wurtzite GaN (space group P63mc), vacancy of Ga next to interstitial F, charge -1, spin 1/2, about C1 symmetry, nucleus: Ga with 4 N at 1.94 to 1.95 Å, 4.69 Å from the atom with the most spin by DD-PBE0 on HSE06 geometries → ⁶⁹Ga quadrupole coupling constant 2.43 MHz, Voronoi spin population of the atom 0.003 electrons
monoclinic Ga₂O₃, Mg(Ga)–Hᵢ center, charge +1, spin 1/2, on the Ga site with 6 O at a mean 2.00 Å, about C1 symmetry, nucleus: Ga with 4 O at 1.80 to 1.92 Å, 1.92 Å from the atom with the most spin by DD-PBE0 on HSE06 geometries → ⁶⁹Ga quadrupole coupling constant 33.2 MHz, Voronoi spin population of the atom -0.005 electrons